Task: estimate the r2SCAN on HSE06 geometries result for interstitial O next to interstitial O in β-Si3N4 (space group P63/m) (charge -1, spin 1/2, about C1 symmetry, nucleus: N with 1 N at 1.36 Å and 2 Si at 1.71 to 2.14 Å, part of the defect and with the most spin) (remark: in a test radical the isotropic part was over 25% off the all-electron value).
Answer: ¹⁴N Fermi contact hyperfine constant 64.4 MHz and ¹⁴N dipolar HFCC A_dip (A∥ = A_iso + 2A_dip) 38.3 MHz

Q: What does PBEsol on HSE06 geometries give for a vacancy of N in wurtzite GaN (space group P63mc) (charge +2, spin 1/2, about C3v symmetry, nucleus: N with 4 Ga at 1.90 to 1.97 Å, 1.9 Å from the atom with the most spin, mean of 3 alike) (remark: this charge is never the stable one)?
A: The ¹⁴N Fermi contact hyperfine constant is 4.45 MHz, the ¹⁴N dipolar HFCC A_dip (A∥ = A_iso + 2A_dip) is 1.32 MHz, the ¹⁴N nuclear quadrupole coupling constant is 0.63 MHz and the N↑ − N↓ in the atom's Voronoi cell is 0.027 electrons.